Computed values

Formula  Symmetry  System  Method  Remark  Result
Zr₃Co₄Si₄  #71  under biaxial strain of -0.8% in the (001) plane  PET-MAD-S 1.6 (machine-learned potential)  -  energy relative to the unstrained cell 2.083 meV/atom; mean in-plane stress, positive in tension -2.990 GPa
Cs₄RbCuSb₂  #166  uniaxial [11̄00] strain of +1%  r²SCAN  -  energy relative to the unstrained cell 0.066 meV/atom; uniaxial stress, positive in tension 0.053 GPa
ordered Hf₀.₅Zr₀.₅STe  -  isolated sheet, εyy = +1.5%, other strain components zero, y in-plane and ⊥ shortest lattice vector  CHGNet 0.3.0 (machine-learned potential)  -  energy relative to the unstrained cell 0.607 meV/atom; uniaxial stress, positive in tension 0.312 N/m
TiNbNi₂Zn₂  #164  under biaxial strain of +0.75% in the (0001) plane  SevenNet-l3i5 (machine-learned potential)  -  energy relative to the unstrained cell 1.324 meV/atom; mean in-plane stress, positive in tension 2.034 GPa
AuBe5-type UNi₅  -  under biaxial strain of +3% in the (111) plane  PET-OMat-S (machine-learned potential)  -  energy relative to the unstrained cell 22.09 meV/atom; mean in-plane stress, positive in tension 8.616 GPa
Sc₅Ag₄Zn  #123  uniaxial [110] strain of -3%  GGA-PBEsol  doubtful  energy relative to the unstrained cell 4.802 meV/atom
C₄H₈N₂O₂Se  #2  (010)-plane biaxial strain: +1%, cell clamped out of plane  rVV10  -  energy relative to the unstrained cell 0.248 meV/atom; mean in-plane stress, positive in tension 0.360 GPa
4H-Ag  #194  uniaxial [0001] strain of -3%  mBEEF  doubtful: the k-mesh, or the interpolation on it, may be too coarse  energy relative to the unstrained cell 4.674 meV/atom; uniaxial stress, positive in tension -2.468 GPa